{"compound": "BaZn2GaGe", "space_group": "I-4m2", "system": "on the lattice of BaAu2GaGe", "method": "DFT-PBEsol", "N(E) within ~0.2 eV of E_F [states/eV per atom]": 0.431, "isotropically averaged Drude plasma energy [eV]": 4.327, "intraband plasma energy for polarisation parallel to the basal plane [eV]": 4.486, "c-axis Drude plasma frequency [eV]": 3.989, "directionally averaged resistivity–mean free path product [10⁻¹⁶ Ω m²]": 17.52, "ρ_0λ within the basal plane [10⁻¹⁶ Ω m²]": 16.41}
{"compound": "intermetallic WAl", "space_group": "Pmma", "method": "DFT (r2SCAN)", "N(E) within ~0.2 eV of E_F [states/eV per atom]": 0.442, "average Fermi velocity [10⁵ m/s]": 6.051, "isotropically averaged Drude plasma energy [eV]": 6.075, "directionally averaged resistivity–mean free path product [10⁻¹⁶ Ω m²]": 9.643}
{"compound": "SrRhSi3", "space_group": "I4mm", "method": "DFT (r2SCAN)", "N(E) within ~0.2 eV of E_F [states/eV per atom]": 0.354, "isotropically averaged Drude plasma energy [eV]": 4.292, "intraband plasma energy for polarisation parallel to the basal plane [eV]": 4.154, "c-axis Drude plasma frequency [eV]": 4.555, "directionally averaged resistivity–mean free path product [10⁻¹⁶ Ω m²]": 17.56, "ρ_0λ within the basal plane [10⁻¹⁶ Ω m²]": 18.57}
{"compound": "titanium nickel copper silicide (TiNiCuSi2)", "space_group": "I-4m2", "system": "same cell size and shape as ZrNiCuSi2", "method": "DFT (r2SCAN)", "N(E) within ~0.2 eV of E_F [states/eV per atom]": 0.374}
{"compound": "intermetallic Mg3CdCu2", "space_group": "P4/mmm", "method": "optB88-vdW", "N(E) within ~0.2 eV of E_F [states/eV per atom]": 0.289}
{"compound": "ruthenium aluminide", "space_group": "P4mm", "method": "HSEsol+SOC", "N(E) within ~0.2 eV of E_F [states/eV per atom]": 0.431}
{"compound": "AlCu", "space_group": "P6/mmm", "system": "-1.2% uniaxial strain along [1-100]", "method": "hybrid DFT (HSE06)", "N(E) within ~0.2 eV of E_F [states/eV per atom]": 0.254, "ΔE vs. the undeformed cell [meV atom⁻¹]": 0.364, "uniaxial stress (+ tensile, − compressive) [GPa]": -1.225}
{"compound": "strontium nickel zinc nitride (Sr2NiZnN)", "space_group": "P4/mmm", "method": "DFT (r2SCAN)", "N(E) within ~0.2 eV of E_F [states/eV per atom]": 0.673, "isotropically averaged Drude plasma energy [eV]": 4.597, "intraband plasma energy for polarisation parallel to the basal plane [eV]": 3.424, "c-axis Drude plasma frequency [eV]": 6.321, "directionally averaged resistivity–mean free path product [10⁻¹⁶ Ω m²]": 12.06, "ρ_0λ within the basal plane [10⁻¹⁶ Ω m²]": 23.10}